Ca3GaGe3 in Imm2
functional: r²SCAN
mean Bader basin volume (Ca): 15.2 Å³
mean Bader basin volume (Ga): 24.4 Å³
mean Bader basin volume (Ge): 32.3 Å³

lithium neptunium bromide LiNpBr₆ in R3̄
functional: r²SCAN+U
mean Bader basin volume (Li): 4.1 Å³
mean Bader basin volume (Np): 18.6 Å³
mean Bader basin volume (Br): 38.2 Å³

barium gold phosphide Ba₃Au₄P₂ in C2/m
functional: r²SCAN+rVV10
mean Bader basin volume (Ba): 25.5 Å³
mean Bader basin volume (Au): 27.4 Å³
mean Bader basin volume (P): 24.8 Å³

LaV(PO₄)₂ in C2/m
functional: r²SCAN+U
mean Bader basin volume (La): 18.2 Å³
mean Bader basin volume (V): 8.0 Å³
mean Bader basin volume (P): 2.7 Å³
mean Bader basin volume (O): 15.0 Å³

lanthanum nickel gold silicide La₂Ni₃AuSi₄ in P4̄m2
functional: r²SCAN
mean Bader basin volume (La): 19.8 Å³
mean Bader basin volume (Ni): 14.7 Å³
mean Bader basin volume (Au): 21.9 Å³
mean Bader basin volume (Si): 15.7 Å³

Pa2I8Cl in C2/m
functional: r²SCAN+rVV10
mean Bader basin volume (Pa): 21.2 Å³
mean Bader basin volume (I): 52.7 Å³
mean Bader basin volume (Cl): 31.9 Å³

BaSrNi2O6 in P-6m2
functional: r²SCAN+U
mean Bader basin volume (Ba): 21.6 Å³
mean Bader basin volume (Sr): 17.3 Å³
mean Bader basin volume (Ni): 6.5 Å³
mean Bader basin volume (O): 12.4 Å³

barium ruthenium zinc nitride Ba₂RuZnN in P4/mmm
functional: r²SCAN+rVV10
mean Bader basin volume (Ba): 26.8 Å³
mean Bader basin volume (Ru): 26.9 Å³
mean Bader basin volume (Zn): 30.4 Å³
mean Bader basin volume (N): 13.0 Å³

intermetallic Co₃Ga₂Al₂ in R3̄m
functional: r²SCAN
mean Bader basin volume (Co): 16.3 Å³
mean Bader basin volume (Ga): 14.8 Å³
mean Bader basin volume (Al): 5.9 Å³

scandium germanide Sc₃Ge₂ in R3̄
functional: r²SCAN
mean Bader basin volume (Sc): 13.4 Å³
mean Bader basin volume (Ge): 32.3 Å³

intermetallic Li₂UPd₅ in I4/mmm
functional: r²SCAN
mean Bader basin volume (Li): 3.0 Å³
mean Bader basin volume (U): 17.9 Å³
mean Bader basin volume (Pd): 19.7 Å³

C12H8Br2HgN4 in P-1
functional: r²SCAN+rVV10
mean Bader basin volume (Hg): 24.1 Å³
mean Bader basin volume (C): 10.2 Å³
mean Bader basin volume (N): 18.4 Å³
mean Bader basin volume (H): 6.1 Å³
mean Bader basin volume (Br): 39.7 Å³

intermetallic BaMgPt₂In in I4̄m2
functional: r²SCAN
mean Bader basin volume (Ba): 25.4 Å³
mean Bader basin volume (Mg): 6.8 Å³
mean Bader basin volume (Pt): 31.6 Å³
mean Bader basin volume (In): 21.9 Å³

Ag₂Cl₆F in C2/c
functional: r²SCAN+rVV10
mean Bader basin volume (Ag): 17.9 Å³
mean Bader basin volume (Cl): 28.1 Å³
mean Bader basin volume (F): 15.6 Å³

LiPbBiF8 in I-4
functional: r²SCAN
mean Bader basin volume (Li): 3.2 Å³
mean Bader basin volume (Pb): 11.9 Å³
mean Bader basin volume (Bi): 15.9 Å³
mean Bader basin volume (F): 14.6 Å³

Sr₈As₂P₃ in Cmmm
functional: r²SCAN+rVV10
mean Bader basin volume (Sr): 22.1 Å³
mean Bader basin volume (As): 54.2 Å³
mean Bader basin volume (P): 41.6 Å³

intermetallic Mg₄Pd₂InAl in P6̄m2
functional: r²SCAN
mean Bader basin volume (Mg): 7.2 Å³
mean Bader basin volume (Pd): 39.3 Å³
mean Bader basin volume (In): 26.5 Å³
mean Bader basin volume (Al): 17.8 Å³

manganese tin selenide Mn₃Sn₂Se₂ in R3̄m
functional: r²SCAN
mean Bader basin volume (Mn): 13.5 Å³
mean Bader basin volume (Sn): 26.4 Å³
mean Bader basin volume (Se): 25.3 Å³

C₄H₁₀CdCl₄F₆N₂ in C2/c
functional: r²SCAN+rVV10
mean Bader basin volume (N): 12.8 Å³
mean Bader basin volume (H): 4.0 Å³
mean Bader basin volume (Cd): 15.6 Å³
mean Bader basin volume (C): 5.6 Å³
mean Bader basin volume (Cl): 31.3 Å³
mean Bader basin volume (F): 15.2 Å³

Cs₃PuO₄(OH)₂·H₂O in P2₁/c
functional: r²SCAN+U
mean Bader basin volume (Cs): 34.7 Å³
mean Bader basin volume (Pu): 13.4 Å³
mean Bader basin volume (O): 17.2 Å³
mean Bader basin volume (H): 2.1 Å³

magnesium cobalt oxide MgCo₄O₈ in C2/m
functional: r²SCAN+U
mean Bader basin volume (Mg): 4.9 Å³
mean Bader basin volume (Co): 6.9 Å³
mean Bader basin volume (O): 12.3 Å³

Ba3Ag3In in Cmcm
functional: r²SCAN
mean Bader basin volume (Ba): 32.1 Å³
mean Bader basin volume (Ag): 32.4 Å³
mean Bader basin volume (In): 37.6 Å³

lanthanum cobalt platinum carbide La₂CoPtC in P4/mmm
functional: r²SCAN
mean Bader basin volume (La): 21.0 Å³
mean Bader basin volume (Co): 16.5 Å³
mean Bader basin volume (Pt): 30.4 Å³
mean Bader basin volume (C): 13.3 Å³

CsNpBS₄ in P2₁/m
functional: r²SCAN
mean Bader basin volume (Cs): 37.8 Å³
mean Bader basin volume (Np): 19.0 Å³
mean Bader basin volume (B): 3.7 Å³
mean Bader basin volume (S): 27.8 Å³